Computed values

Q: What does PBEsol at r²SCAN's lattice give for Li on Ga's site next to Si on Ga's site in beta-Ga2O3 [C2/m] (charge +1, at a 4-fold site of Ga, C1 symmetry)?
A: The mean separation of the defect's silicon atom from 2 neighbouring oxygen atoms is 1.642 Å.

Task: estimate the HSE06 at r²SCAN's lattice result for silicon replacing aluminum complexed with a vacancy on the oxygen sublattice in theta-Al₂O₃ (net charge -1, oxygen site of coordination number 3, defect symmetry C1).
Answer: mean separation of the defect's silicon atom from 2 neighbouring oxygen atoms 1.733 Å

Q: What does r2SCAN meta-GGA give for silicon replacing hafnium complexed with a vacancy on the oxygen sublattice in ordered Hf₀.₅Zr₀.₅O₂ [Pc, monoclinic] (orthorhombic (polar), (001) planes occupied alternately by Hf and Zr, defect charge -1, O site with CN = 3, C1 local symmetry)?
A: The mean separation of the defect's silicon atom from 2 neighbouring oxygen atoms is 1.723 Å and the net μ_spin is 1 Bohr magnetons.

Q: What does RPBE at r²SCAN's lattice give for fluorine replacing oxygen complexed with silicon replacing yttrium in cubic Y₂O₃ (defect charge -2, C1 point symmetry) (remark: the structure may be metastable in r2SCAN)?
A: The mean separation of the defect's silicon atom from 2 neighbouring oxygen atoms is 1.792 Å and the mean separation of the defect's fluorine atom from 2 neighbouring yttrium atoms is 2.202 Å.